Simulation summary

Q: What does HSE06 give for tetragonal NbVW (I4mm, No. 107) (remark: without LO-TO splitting)?
A: The highest Γ-point phonon frequency is 273 1/cm.

Task: estimate the HSEsol result for cubic CaGa3 (Pm-3m, No. 221) (remark: without LO-TO splitting).
Answer: highest Γ-point phonon frequency 241 1/cm

Q: What does PBEsol give for rhombohedral Co2Ge2STe3 (R3m, No. 160) (remark: without LO-TO splitting)?
A: The highest Γ-point phonon frequency is 327 1/cm.

Q: What does HSE06+D3(BJ) give for monoclinic TiNbSe4 (P2/m, No. 10) ((001) plane strained biaxially by -1%) (remark: without LO-TO splitting)?
A: The highest Γ-point phonon frequency is 347 1/cm.

Task: estimate the r2SCAN result for Cd5S2Se3 (I-4m2) (remark: without LO-TO splitting).
Answer: highest Γ-point phonon frequency 276 1/cm

Q: What does r2SCAN+D4 give for orthorhombic ordered CdS0.75Se0.25 (Pmm2, No. 25) (remark: without LO-TO splitting)?
A: The highest Γ-point phonon frequency is 292 1/cm.

Q: What does Stillinger-Weber (force field) give for trigonal CdZn3Se3Te (P3m1, No. 156) (+1.5% strain applied along the [11-20] axis) (remark: without LO-TO splitting)?
A: The highest Γ-point phonon frequency is 321 1/cm.

Q: What does PBEsol give for trigonal BaTiP2S8 (P-3, No. 147) ((0001) plane strained biaxially by +1.5%) (remark: without LO-TO splitting)?
A: The highest Γ-point phonon frequency is 596 1/cm.

Q: What does MACE-MPA-0 (machine-learned potential) give for orthorhombic NbIr2 (Cmcm, No. 63) (remark: without LO-TO splitting)?
A: The highest Γ-point phonon frequency is 194 1/cm.

Q: What does r2SCAN give for trigonal ZrTi2Pt3Si3 (P3m1, No. 156) (remark: without LO-TO splitting)?
A: The highest Γ-point phonon frequency is 335 1/cm.

Task: estimate the r2SCAN result for hcp Pt (P63/mmc) (remark: without LO-TO splitting).
Answer: highest Γ-point phonon frequency 173 1/cm

Q: What does r2SCAN give for K2NiF4-type Rb2MgF4 (remark: without LO-TO splitting)?
A: The highest Γ-point phonon frequency is 432 1/cm.

Q: What does PBEsol give for monoclinic Ba2CdIn2O6 (C2/m, No. 12) (remark: without LO-TO splitting)?
A: The highest Γ-point phonon frequency is 649 1/cm.

Q: What does PET-OMAD-S (machine-learned potential) give for Cu2ZnPbS4 (I-42m) (remark: without LO-TO splitting)?
A: The highest Γ-point phonon frequency is 310 1/cm.

Task: estimate the r2SCAN result for MgHg3Te4 (P-43m) (remark: without LO-TO splitting).
Answer: highest Γ-point phonon frequency 242 1/cm

Task: estimate the PBEsol result for rhombohedral PbSnSSe (R-3m, No. 166) ((0001) plane strained biaxially by -3%) (remark: without LO-TO splitting).
Answer: highest Γ-point phonon frequency 230 1/cm